formula	space group	system	functional	remark	result
amorphous SiO2 with 4.1 OH per nm²	-	band of the antisymmetric C-H stretch of CH3 bonded to N (the lower in wavenumber of 2 such; 2 modes per cell) at the reacting site before the step O-H* + (O)2Hf(C5H5)(NMe2)* → (O)3Hf(C5H5)* + HNMe2 (earlier: HfCp(NMe2)3 binds at O-H and loses NMe2 as HNMe2, then the grafted group loses NMe2 as HNMe2 to another O-H), 1.5 nm² cell	PBEsol	not checked against measurements; one small patch, and a learned potential made the glass	out-of-plane IR intensity per cell 23 km/mol
4H-SiC	-	point defect Ru_Si, at the h site of Si, total magnetic moment 0 μ_B for q = 0 and 1 μ_B for q = -1	r²SCAN	such barriers missed their lab check, and real ones can be far lower	non-radiative electron-capture barrier by Marcus theory, starting from charge state 0 0.00 eV
amorphous In-Ga oxide (In:Ga = 1:2)	-	O atom (bonded to 2 In and 1 Ga at 1.85 to 2.09 Å), defect-free, quenched sample 8	LAK on r²SCAN geometries	such values missed their lab check; a learned potential made the glass	¹⁷O C_Q 5.39 MHz
amorphous In-Ga-Zn-O (In:Ga:Zn = 1:3:2)	-	H atom (neighbours Ga at 1.61 Å (which has 3 O), Zn at 1.84 Å (4 O); nearest O at 2.51 and 2.65 Å) at an O vacancy holding one H (charge +1; as H on metal; the missing O was bonded to 2 Ga and 2 Zn; nearest metals Zn at 1.7 Å, Ga at 1.9 Å, Ga at 2.3 Å, Zn at 2.4 Å and Ga at 3.4 Å)	LAK on r²SCAN geometries	such values missed their lab check, which had only other elements; a learned potential made the glass	quadrupolar coupling C_Q(²H) 0.074 MHz; quadrupolar asymmetry parameter ηQ 0.29
hydroxylated wurtzite ZnO(0001), with 5.6 bridging OH per nm²	-	etch step *Zn + *OH + HF(g) + H2O(g) → *Zn-F + H2O(g) + H2O(g) (HF turning OH into H2O, with H2O as the proton's relay), 1.08 nm² cell	RPBE//r²SCAN+rVV10	not checked against measurements; a higher saddle may lie on the way; other bonds change too; the polar slab has an unscreened field; the saddle covers only a later part of the step; the saddle covers only part of the step	ΔE‡_rev (adsorbed products → TS) 0.45 eV
ZnTe (F-43m) with Cl on 3.12% of the Te sites (5.6×10²⁰ cm⁻³)	-	periodic array of neutral dopants, at the undoped r2SCAN+rVV10 lattice, no spin-orbit coupling	r²SCAN	not checked against measurements; its carriers are neither clearly free nor bound	EV(doped) − EV(undoped) with the host cores aligned -0.073 eV; band-unfolding weight of the VBM state 95 %; Cl contribution to the valence band maximum 0.5 %
ZnInGaO4	R3m	point defect N_O, ordered structure, O site coordinated by 3 Ga and 1 Zn, neutral charge state, 1 unpaired electron	PBEsol (partly with r²SCAN force constants) + T-matrix	not checked against measurements; leaves out scattering by the defect's spin or reorientation; the real, disordered material conducts heat much less well	first (lowest) phonon-scattering resonance frequency, from phase shifts, whether sharp or broad 2.9 THz
LaF3(0001)	-	ligand transfer F* + MoO2Cl2 → Cl* + MoO2FCl, which hands Cl to a top La atom (originally bonded to 9 F), 1.33 nm² cell	rev-vdW-DF2//r²SCAN+rVV10	r2SCAN+rVV10 missed its lab check on barriers; a higher saddle may lie on the way; a lower path may exist; a more strongly bound state lies off this path; other bonds change too	effective activation energy Ea,eff (largest uphill climb from any state to a later one, desorption included) 1.02 eV
gaseous SbF5	-	name: antimony pentafluoride	binary-encounter-Bethe (BEB) theory on G0W0 levels//ωB97X-D3(BJ)	not checked against measurements	electron collisional ionisation rate coefficient in a Maxwellian plasma with kT_e = 2 eV 1.3e-17 m³/s; electron collisional ionisation rate coefficient in a Maxwellian plasma with kT_e = 3 eV 2.8e-16 m³/s; electron collisional ionisation rate coefficient in a Maxwellian plasma with kT_e = 5 eV 3.8e-15 m³/s; electron collisional ionisation rate coefficient in a Maxwellian plasma with kT_e = 10 eV 3.3e-14 m³/s
amorphous Ga-Zn oxide (Ga:Zn = 1:5)	-	O atom (of a hydroxyl; neighbours Ga at 1.90 Å (which has 4 O), Zn at 2.08 Å (4 O), Zn at 2.26 Å (5 O); H at 1.012 Å; 1.01 Å from the defect) at interstitial H (charge +1; as a hydroxyl; nearest metals Ga at 2.4 Å, Zn at 2.4 Å, Zn at 2.5 Å, Ga at 2.6 Å and Zn at 2.7 Å)	LAK on r²SCAN geometries	such values missed their lab check; a learned potential made the glass; the sign means little, as η is near 1	¹⁷O C_Q 4.27 MHz; quadrupolar asymmetry parameter ηQ 0.99
C	Fd-3m	Be_C–S_C pair, charge -1, spin 1/2, about Cs symmetry, nucleus: S with 3 C at 1.70 to 1.78 Å and 1 Be at 1.76 Å, part of the defect and with the most spin	DD-PBE0 on HSE06 geometries	the isotropic part lacks core polarization	isotropic hyperfine parameter a for ³³S 16.5 MHz; ³³S axial hyperfine coupling constant b (where A∥ = a + 2b) 24.6 MHz
cleavage of the Si–O bond by aqueous F⁻ in the Si(OSiH3)F2-OSiH3 cluster model of SiO2	-	2 added explicit waters, c(etchant) = 1 mol/L, along the associative path	PBE0-D3(BJ)/SMD//B3LYP-D4	this method missed its lab check	Gibbs free energy change from the separated reactants to the product complex at 25 °C -11.3 kJ mol⁻¹
(2×1)-O on W(110), 0.5 ML, threefold hollow adsorption	-	band of the antisymmetric N-C stretch of CH3 bonded to N (mixed with the rock of CH3 bonded to N; one mode per cell) at the reacting site after the step SiMe3(NMe2) → SiMe3* + NMe2*, A_cell = 1.1 nm²	PBEsol	not checked against measurements; the product may have lower forms	out-of-plane IR intensity per cell 0.3 km/mol
amorphous In-Zn mixed oxide with a molar In-to-Zn ratio of 1:5	-	Zn atom (bonded to 4 O; 2.35 Å from the defect) at an O vacancy holding one H (charge -1; as H on metal; the missing O was bonded to 1 In and 3 Zn; nearest metals Zn at 1.9 Å, Zn at 2.0 Å, Zn at 2.1 Å, In at 2.6 Å and Zn at 3.1 Å)	r²SCAN	not checked against measurements; a learned potential made the glass; metals trap two of the electrons, and in HSE06 such forms are almost never as stable as charge +1; without the cell's charged background, about 0.2 eV higher per unit of positive charge; with the core hole its sign may differ	initial-state chemical shift of the Zn 1s binding energy from its mean in the defect-free film 0.04 eV; defect-induced initial-state shift in the Zn 1s binding energy of the same atom 0.00 eV
zircon-type HfSiO4	-	Ti_Hf–H_i pair, lowest-energy configuration for each charge state	HSE06	the supercell may bias an open shell's anisotropy; not checked against measurements	hydrostatic strain-induced shift in formation energy for charge state q = 0 at ΔV/V = -1.5% 4 meV; hydrostatic strain-induced shift in formation energy for charge state q = 0 at ΔV/V = +1.5% -13 meV; change in defect formation energy at -2% biaxial strain in the (001) plane for charge state 0 -8 meV; change in defect formation energy at +2% biaxial strain in the (001) plane for charge state 0 -59 meV; strain-induced shift in formation energy for the lowest-energy defect orientation, uniaxial stress along [100], -1% strain, q = 0 -22 meV; strain-induced shift in formation energy for the lowest-energy defect orientation, uniaxial stress along [100], +1% strain, q = 0 -36 meV
oxygen vacancy with incorporated fluorine near the interface between amorphous Al2O3 and the amorphous SiO2 beneath it	-	distance from interface 2 into the amorphous Al2O3: 0.5 Å	HSE06	one site in one model; includes a wider rearrangement of the stack; a lower structure may be missing; not checked against measurements	energy of reaction for passivation, atoms referenced to F2 molecules, Fermi energy at midgap of a-Al2O3 (negative = exothermic) -5.27 eV; reaction energy of passivation by HF with release of 1/2 H2, Fermi level at midgap of amorphous Al2O3 (negative = exothermic) -2.37 eV
reaction TiCpCl3* → TiCpCl2* + Cl* on Si-terminated C54-TiSi2(111) precovered with 8.8 Cl per nm²	-	lateral cell area: 1.36 nm²	harmonic transition-state theory on r²SCAN+rVV10//rev-vdW-DF2	the same calculation in rev-vdW-DF2 missed its lab check on clean surfaces' barriers; the layer has a lower arrangement that the search missed; the surface itself rearranges; counts from the reactant's rearranged layer; the top may be too high, as its layer is in a higher form than the reactant's; the search may have missed a lower arrangement of the layer; may include a further rebuilding of the surface; no saddle, and the path may rise further; may be too fast, as any rise to the separated fragments isn't counted	log10 of the reactive sticking coefficient at 300 °C, neglecting site blocking by the layer -19.7
a single Ta adatom on bare NiSi(010), in the setting Pnma, whose b is the shortest axis	-	-	r²SCAN+rVV10	a lower site may have been missed; probably depends on the cell's size; the thin slab distorts; the surface is metastable, as it has a lower form	nearest-neighbor Ni distance at the saddle point of the minimum-barrier hop 2.36 Å; saddle-point height over the outermost atom of the clean surface, lowest-energy hopping path 0.31 Å; Bader charge at the saddle point of the lowest-barrier hop 1.04 e; adatom local spin magnetic moment, magnitude, by Hirshfeld analysis at the saddle of the minimum-barrier hop 0.00 μ_B
gaseous SnH2(CO)	-	name: carbonyldihydridotin	B2GP-PLYP-D3(BJ)//ωB97X-D3(BJ)	not checked against measurements	adiabatic EA with the anion optimized to a complex of weakly interacting fragments 0.74 eV; VDE (fragmented anion, loosely held together) 1.18 eV
SnO2	P4_2/mnm	rutile-type, tension parallel to [110] (other stress components fully relaxed)	r²SCAN	past the first instability in r2SCAN	transverse strain ε_[001] under an applied tensile strain of 10% -2.7 %; transverse strain ε_[001] under an applied tensile strain of 12.5% -3.2 %; transverse strain ε_[001] under an applied tensile strain of 15% -3.5 %; transverse strain ε_[001] under an applied tensile strain of 17.5% -3.8 %; transverse strain ε_[001] under an applied tensile strain of 20% -4.0 %
vitreous Hf2Si2O5N2	-	reaction Si-O + NH3 → Si-NH2 + H-O of one molecule with one Si-O bond, at one representative 1.65 Å bond, attacked Si coordinated to 2 O and 2 N, leaving O coordinated to 1 Si and 2 Hf at 85° and 133° to that bond	PBE0-D3(BJ) on r²SCAN+rVV10 geometries	barely checked against measurements; a learned potential made the glass; other bonds change too; probably about 0.2 eV too low, to judge by coupled cluster on molecules; the search is unsure in glasses with a metal; the highest of 2 saddles; includes a lasting rearrangement of the glass; a higher saddle may lie on the way	energy of the activated complex relative to the free gas and the bare glass 2.66 eV
Mo	Im-3m	niobium atoms randomly occupying molybdenum lattice sites, defect-to-lattice-site ratio 12.0:100	r²SCAN on PBEsol geometries	-	density of states at the Fermi level 0.49 states/(eV atom)
amorphous-phase In2O3	-	In atom (bonded to 5 O; to 6 O without the defect; 3.93 Å from the defect) at an O vacancy (charge +2; the missing O was bonded to 4 In; nearest metals In at 2.1 Å, In at 2.3 Å, In at 2.6 Å, In at 2.7 Å and In at 3.3 Å)	LAK on r²SCAN geometries	such values missed their lab check, which had only other elements; a learned potential made the glass	C_Q(¹¹⁵In) 245 MHz
bilayer of GaSe-type GaInS2 (S-Ga-In-S from the bottom) on SnS2 in AbC BaaB stacking	-	stacking written from the bottom layer up, anion sites capitalized, lattice mismatch fully accommodated by strain	r²SCAN+rVV10	not checked against measurements	computed electronic band gap 1.1 eV
aqueous [MoO(HPO4)(H2O)4]	-	octahedral, singlet, ligand bound by 1 phosphoryl O, protonated at phosphoryl O; ligand, in any protonation state: phosphate	B3LYP-D4/C-PCM with 12 explicit outer waters	-	avg. d(Mo–O_phosphoryl) 2.096 Å; average Mo=O bond length 1.679 Å; mean Mo–O(aqua) distance 2.214 Å; number of hydrogen bonds donated to outer-sphere water molecules 7; no. of H-bonds accepted from outer H₂O 7
ScAl7N8	Cm	Pt on Sc's site, an ordered alloy	HSE06	-	emission linewidth at 300 K for hole capture by the -1 charge state 0.58 eV
GaAl7N8	Cm	point defect Pd_Ga, ordered phase of the alloy	HSE06	a charge may not be stable	highest stable defect charge state 2 e
β-Si3N4(0001) functionalized with 6.0 NH2 and 6.0 NH per square nanometer	-	reaction Al-N-H* + SiH2I2 → Al-N-SiH2I* + HI (next cycle's ligand exchange; following N-H* + AlMe3 → N-AlMe2* + CH4 and then N-AlMe2* + NH3 → N-AlMe(NH2)* + CH4 and then N-AlMe(NH2)* + NH3 → N-Al(NH2)2* + CH4; the grafted Al is bonded to one N and two NH2 of the surface), lateral cell size 1.50 nm²	RPBE//r²SCAN+rVV10	r2SCAN+rVV10 missed its lab check on barriers; a barrierless path may exist; a higher saddle may lie on the way; the saddle covers only a later part of the step	reaction barrier with respect to the adsorbed initial state 0.79 eV; E(TS) − E(separated reactants) 0.08 eV; maximum rise in energy from any state to a later one on the full reaction and desorption profile 0.89 eV
bilayer of GaSe-type GaInS2 (S-In-Ga-S from the bottom) on HfSe2 in AbC AccA stacking	-	stacking written from the bottom layer up, anion sites capitalized, lattice mismatch fully accommodated by strain	LDA	not checked against measurements	interlayer distance between facing atomic planes 2.884 Å; change in electrostatic potential from the bottom vacuum to the top vacuum 370.7 mV; interlayer shear frequency ωS in the rigid-layer model 15.5 cm-1; ω_LBM (rigid layers) 30.8 cm-1
N diffusion along the Σ11 (332)[1-10] symmetric tilt grain boundary in bcc Ta	-	-	RPBE	the same calculation in r2SCAN missed its lab check	energy of N in the substitutional position above its ground-state configuration there 2.03 eV; energy of N in the interstitial position above its ground-state configuration there 0.00 eV
homogeneous gas-phase protolytic reaction between SiHF2CH3 and HF producing SiHF3 and CH4	-	-	PW6B95-D3(BJ)//ωB97X-D3(BJ)	-	enthalpy of reaction at 298 K -146.3 kJ mol⁻¹
first transition state for V–O bond cleavage in VO(OH)2-OVO(OH)2 (V2O5 cluster model) by HCl in water	-	3 further explicit waters, etchant at 1 mol/L, its parts already together, a path on which the metal first binds the new group; at this point: V-Cl forms	ωB97M-V/SMD//B3LYP-D4	-	V-O WBO (bond to leaving group) 0.78; IAO partial charge of the central V 1.47 e; IAO-derived partial atomic charge on the O being displaced -0.73 e; Wiberg bond index of the forming V–Cl bond 0.22